Calculated properties

| formula | space group | case | functional | remark | migration barrier for diffusion along [010] (without zero-point energy) [eV] | migration barrier for diffusion along [010] (with zero-point energy from r2SCAN) [eV] |
|---|---|---|---|---|---|---|
| MoN | Pnma | interstitial O diffusion, stable configuration: substitutional O on the N sublattice plus the ejected N atom | RPBE on rescaled r2SCAN geometries | not checked against measurements; the lowest interstitial has a host atom off its site, which may take a high barrier to reach; in the undisturbed crystal it would dissolve less, bind to vacancies much more strongly and perhaps move faster; the small cell strains the saddle, raising its energy; one hop wasn't confirmed by a DFT saddle, so a barrier may be higher; a lower path may have been missed; reaching this path from the most stable site may cost more | 2.31 | 2.32 |